Computed values

Task: estimate the a constant relaxation time in r2SCAN with spin-orbit coupling result for Na2HgSn [Cmcm] (temperature: 300).
Answer: Seebeck coefficient without doping at 300 K 11 μV/K